Calculations on EtCpH adsorbed on Mo(110) (EtCpH: 1-ethylcyclopentadiene) with rev-vdW-DF2 yield a shortest interfacial C–Mo bond, adsorbate C to surface Mo of 2.22 angstrom, a shortest interfacial H–Mo bond, adsorbate H to surface Mo of 2.07 angstrom, a d_max(C-C) within the adsorbate of 1.53 angstrom and a length of the C–H bond in the adsorbed state of 1.15 angstrom.
With r2SCAN+rVV10, we obtain for an inhibitor layer of butanethiol (bound by BuSH + OH* → C4H9S* + H2O) on amorphous InGaZnO4 surface bearing 6.9 OH groups per nm² (1.16 nm² surface unit cell, packing density 0.9 molecules/nm²) (remark: one patch of a glass that a learned potential made; the slab has a lower form) a mean S–Ga bond distance between adsorbate and surface of 2.23 angstrom, a mean Bader (QTAIM) charge of a molecule's largest adsorbed fragment of -0.48 e and a change in cell dipole moment relative to the uninhibited surface, positive with the positive end outward of 0.01 e Å.
Calculations on gaseous RhF4⁻ (triplet, anion of: rhodium tetrafluoride) with ωB97M-V//ωB97X-D3(BJ) (remark: the singlet is spin-contaminated, so the true gap is probably about twice this) yield a ΔE(triplet → singlet) excluding zero-point energy of 0.40 eV.
With r2SCAN+rVV10, we obtain for a free-standing (111) slab of nonpolar orthorhombic (Pbcn) HfO2 with 5 cation layers (hkl for a 4.9 × 5.7 × 5.2 Å cell, ε_biax = -3%, bare) (remark: not checked against measurements) a parent-crystal energy at the film's strain, referenced to the bulk monoclinic P21/c phase at zero strain of 184.6 meV per cation.
With HSE06 hybrid DFT, we obtain for Mg and Hf co-doped wurtzite AlN (25% and 25% of cation sites, respectively) (fully relaxed, single Al24Mg12Hf12N48 SQS) (remark: this method missed its lab check) a computed E_g (counting any defect levels) of 3.1 eV.
With harmonic transition-state theory on optB88-vdW//rev-vdW-DF2, we obtain for the reaction Cu(C2H5)* → Cu* + C2H5* on Al-terminated θ-CuAl2(001) (remark: the same calculation in rev-vdW-DF2 missed its lab check on barriers; the surface itself rearranges) a log10 of the backward rate constant in site⁻¹ s⁻¹ at 300 °C and unit coverages of 8.1.
With RPBE//rev-vdW-DF2, we obtain for CH3CH(CH3)O adsorbed on Ni(111) (remark: the same calculation in rev-vdW-DF2 missed its lab check) a formation energy relative to CH4(g), H2O(g) and H2(g) of 2.74 eV.
Calculations on an O atom (bonded to 1 Si at 1.61 Å and 1 Hf at 1.93 Å with an angle of 169°; 0.7 Å into the amorphous HfSiO4 from the interface) in a stack of HfSiO4/Si(001) with HSE06 hybrid DFT (remark: one small model of the interface) yield an IAO partial charge on O in the ground state of -0.81 e.
With r2SCAN-D4//ωB97X-D3(BJ), we obtain for the gas-phase dissociative ionization e⁻ + NMe → N⁺ + CH3 + 2 e⁻ (remark: not checked against measurements) an E_th (thermochemical, 0 K) of 17.94 eV.
Calculations on the gas-phase dissociative electron attachment e⁻ + cyclopentanone → C5H7O (SMILES O=C1[CH]CCC1) + H⁻ with r2SCAN-D4//ωB97X-D3(BJ) (remark: not checked against measurements) yield an E_th (thermochemical, 0 K) of 2.94 eV.
With HSE06 (relaxed in HSE06), we obtain for a molecule of O2 occupying an interstice in an amorphous oxide of In and Zn in the atomic ratio 2:1 (next to a void, where at charge 0 it settles as molecular O2 in the triplet state, one O lacking metal bonds and the other forming a 2.56 Å bond to In) (remark: a learned potential made the glass; not checked against measurements, and a related check on crystals missed; one site in one model) a (0/−2) charge transition level below the CBM of 0.36 eV, a (0/−1) charge transition level below the CBM of 0.21 eV and a (−1/−2) charge transition level below the CBM of 0.52 eV.
With RPBE//r2SCAN+rVV10, we obtain for the reaction Mo(MeCp)(CO)2(NO) → Mo(MeCp)(CO)(NO)* + CO* (Mo(MeCp)(CO)2(NO) = dicarbonyl(methylcyclopentadienyl)(nitrosyl)molybdenum) on clean (100)-oriented TiN surface (slab cell with a surface area of 1.16 nm²) (remark: r2SCAN+rVV10 missed its lab check on barriers) an activation barrier from the adsorbed state of 1.29 eV and an E_TS relative to the separated reactants of 0.89 eV.
Calculations on the elementary step cyclo[C(C(CH2)2)CCHC(CH3)CHCH]* + O* -> cyclo[C(C(CH)(CH2))CCHC(CH3)CHCH]* + OH* on the Ru(10-15) surface with harmonic transition-state theory on optB88-vdW//rev-vdW-DF2 (remark: the same calculation in rev-vdW-DF2 missed its lab check on barriers) yield a log10(k_f/s⁻¹) at 200 °C, per site at unit coverages of -0.6, a log10(k_f/s⁻¹) at 300 °C, per site at unit coverages of 1.9, a log10(k_f/s⁻¹) at 400 °C, per site at unit coverages of 3.6 and a log10 of the backward rate constant in site⁻¹ s⁻¹ at 300 °C and unit coverages of 1.6.
With HSE06 on r2SCAN+rVV10 geometries, we obtain for wurtzite Al0.75Sc0.25N alloyed with Y at 8.33% of the cation sites ((0001) film, 0% biaxial strain, one Al32Sc12Y4N48 SQS) (remark: this method missed its lab check) a computed E_g (counting any defect levels) of 4.5 eV.
Calculations on B20 GaPt (at the r2SCAN equilibrium geometry) with HSE06 + Boltzmann transport with a constant mean free path (remark: the same calculation in r2SCAN missed its lab check) yield a weak-field ordinary Hall coefficient at 295 K of 13.2 ×10⁻¹⁰ m³/C.
Calculations on a substrate-free Hf0.5Zr0.5O2 film 8 cation layers thick, cut parallel to the (112) plane of the tetragonal P42/nmc crystal (1 peroxo-type O adatom(s) per 37 Å² surface cell on each side, layer-by-layer Hf/Zr ordering, indices of the 3.6 × 3.6 × 5.2 Å bulk cell) with r2SCAN+rVV10 (remark: not checked against measurements) yield a surface stress along the 5.06 Å cell edge (tensile positive) of -0.72 N/m, an in-plane surface stress normal to the 5.06 Å lattice vector (positive = tensile) of 6.57 N/m and an abs. shear surface stress (along the 5.06 Å cell axis) of 0.03 N/m.
Calculations on Ru in solid solution in Si2W (I4/mmm) (Δμ_i ≤ 0 and vacancy E_f ≥ 0 as the only bounds on the rich limits, no limits from other compounds) with PBEsol on r2SCAN geometries (remark: the same calculation in r2SCAN missed its lab check; may not be converged with the cell's size; this route is in doubt) yield a Q (V_W mechanism, equilibrium, W-rich, from the most stable site) of 9.71 eV and a Q (V_W mechanism, equilibrium, Si-rich, from the most stable site) of 8.37 eV.
With ωB97M-V/SMD//B3LYP-D4 with no outer waters, we obtain for aqueous [CrF4(H2O)2]⁻ (octahedral, quartet) an E_HOMO of -9.803 eV, a LUMO energy level (E_LUMO, potentially a diffuse state) of 0.754 eV, a continuum-model energy of solvation of -385.2 kJ mol⁻¹ and a dipole moment relative to the centre of mass of 12.99 D.
Calculations on near-interface V_O, monoclinic HfO2(001) on amorphous SiO2 (at a depth of 2.0 Å in amorphous SiO2 from interface 1, 2-fold coordinated by Si) with HSE06 hybrid DFT (remark: one site in one model) yield a net spin magnetic moment in charge state +1 of 1 μ_B, a d(Si–Si), shortest across the vacancy in the +1 charge state of 3.67 angstrom and a largest local magnetic moment by Hirshfeld analysis, on Si, charge state +1 of 0.66 μ_B.
Calculations on the reaction O-AlMe(OiPr)* + NH2 → O-Al(OiPr)(CH2)* + NH3 (hydrogen abstraction by a radical; following O-H* + AlMe2(OiPr) → O-AlMe(OiPr)* + CH4; the grafted Al is bonded to one O and one OH of the surface) on α-cristobalite SiO2(101) with 4.9 single silanols per nm² (1.63 nm² cell) with transition-state theory on r2SCAN+rVV10 (remark: not checked against measurements; a lower path may exist; depends by tenths of an eV on whether the radical is hydrogen-bonded; depends on whether the radical takes a hydrogen bond) yield a log10 of the pseudo-first-order rate constant (s⁻¹) for reaction of a free site with the gas at 1 Torr and 100 °C of 1.9, a log10 of the pseudo-first-order rate constant (s⁻¹) for reaction of a free site with the gas at 1 Torr and 200 °C of 2.2, a log10 of the pseudo-first-order rate constant (s⁻¹) for reaction of a free site with the gas at 1 Torr and 300 °C of 2.4 and a log10 of the pseudo-first-order rate constant (s⁻¹) for reaction of a free site with the gas at 1 Torr and 400 °C of 2.6.
With LAK + Boltzmann transport with a constant relaxation time, we obtain for Bi5K6Zn (Pmmn) (r2SCAN cell and atomic positions, with b > c > a) (remark: the same calculation in r2SCAN missed its lab check on Hall coefficients for a constant mean free path; without dispersion, so weakly bound layers or chains may lie too far apart; its Fermi surface is small, so slight doping could change this greatly; the mean Hall coefficient's sign depends on the scattering that is assumed; so anisotropic that a polycrystal's value can lie far from the mean; numerically unsure, as it hardly conducts in one direction) an ordinary low-field Hall coefficient R_H for B ∥ a at 295 K (negative for electrons) of -575 ×10⁻¹⁰ m³/C, a weak-field ordinary Hall coefficient at 295 K with the magnetic field along the b axis of -35.2 ×10⁻¹⁰ m³/C, a weak-field ordinary Hall constant at 295 K for a c-axis field (positive if hole-like) of -8.91 ×10⁻¹⁰ m³/C and an orientation-averaged normal Hall coefficient at 295 K (low field, negative for n-type conduction) of -206 ×10⁻¹⁰ m³/C.
With CCSD(T)//ωB97X-D3(BJ), we obtain for the gas-phase dipolar dissociation e⁻ + AlF3(C2H4) → AlF3⁻ + C2H4⁺ + e⁻ (remark: not checked against measurements) an E_th (thermochemical, 0 K) of 10.20 eV.
With ωB97M(2)//PBE0-D3(BJ), we obtain for the gas-phase reaction BH2(CF3) → BH(CF3) + H (remark: not checked against measurements) a bond dissociation enthalpy (BDE) at 298 K of 449.1 kJ mol⁻¹.
Calculations on the first intermediate in the aqueous cleavage of the Si-Si bond of Si(SiH3)(OH)F-SiH3 (a cluster model of silicon) by HF (3 further explicit waters, etchant at 1 mol/L, associative path; at this point: adduct) with ωB97M-V/SMD//B3LYP-D4 yield a Wiberg bond order between the central Si and the leaving Si of 0.91, an intrinsic atomic orbital (IAO) charge on the Si center of 1.18 e and an intrinsic atomic orbital (IAO) charge of the departing silicon of 0.30 e.
Calculations on the reaction CH2CCCHCHC* + O* → CHCCCHCHC* + OH* on Ir(211) with optB88-vdW//rev-vdW-DF2 (remark: not checked against measurements) yield an energy change of the surface reaction, each species adsorbed on its own of -0.08 eV.
Calculations on a substitutional Sb impurity at the N site in β-N4Si3 (charge -1, spin 1/2, on the N site with 3 Si at a mean 1.74 Å, about Cs symmetry, nucleus: Si with 4 N at 1.68 to 1.75 Å, 3.1 Å from the atom with the most spin, mean of 2 alike) with HSE06 hybrid DFT (remark: this charge is never the stable one) yield a N↑ − N↓ in the atom's Voronoi cell of 0.030 electrons, a s-orbital spin population in the atom's PAW sphere of 0.011 electrons, a l = 1 component of the spin population in the atom's PAW sphere of 0.015 electrons and a d-projected spin magnetization within the atom's PAW sphere of 0.003 electrons.
With HSE06 ΔSCF, we obtain for an O atom (bonded to 1 Al at 1.85 Å and 2 Zr at 2.04 to 2.15 Å; 2.9 Å from the defect's centre; 1.7 Å into the amorphous ZrO2 from the interface) at an O vacancy (charge 0; 3.1 Å into the amorphous ZrO2 from the interface) in a stack of non-crystalline ZrO2 layer over a non-crystalline Al2O3 underlayer (remark: atoms' shifts narrowly missed their lab check; one small model of the interface; includes a wider rearrangement of the stack) an E_B(O 1s, with defect) − E_B(O 1s, same atom without defect) of 0.23 eV.
With optB88-vdW//rev-vdW-DF2, we obtain for NCH2CH2N adsorbed on the Al/Ni termination of NiAl(110) (remark: the same calculation in rev-vdW-DF2 missed its lab check) a formation energy relative to NH3(g), CH4(g) and H2(g) of 1.63 eV.
Calculations on an O atom (bonded to 1 In, 1 Ga and 2 Zn at 1.91 to 2.14 Å) in amorphous In-Ga-Zn oxide (In:Ga:Zn = 2:2:1) (defect-free, quenched sample 1) with r2SCAN with semicore states (remark: such values missed their lab check; a learned potential made the glass) yield a C_Q(¹⁷O) of 1.96 MHz.
With RPBE//rev-vdW-DF2, we obtain for *CH3CH2C(O)CHCHCHCH + *O → *CH3CH2C(O)CCHCHCH + *OH on Co(0001) (remark: not checked against measurements) an energy change of the surface reaction, each species adsorbed on its own of 0.21 eV.
With ωB97X-D3(BJ), we obtain for the product-side complex on the gas-phase pathway from Al(CH3)3 + SiF(OSiH3)3 to Al(CH3)2F + Si(CH3)(OSiH3)3 (singlet; second reactant: a molecular model of a fluoride; surface modeled: silica) a Si–C distance (bond formed in the reaction) of 1.83 angstrom and a Mayer bond order (MBO) of the Si–C bond created during the reaction of 1.26.
With HSE06 on r2SCAN+rVV10 geometries, we obtain for the tetragonal (P42/nmc) phase of Hf0.5Zr0.5O2 doped with Y on 6.25% of cation sites, with 1.56% of the O sites vacant for charge compensation (polar-phase (001) in-plane lattice, ε_∥ = 0%, this phase in its lowest-energy epitaxial orientation, single quasirandom Hf15Zr15Y2O63 supercell) (remark: not checked against measurements; the tetragonal cell is distorted, and is tetragonal only on average) a computed E_g (counting any defect levels) of 5.8 eV.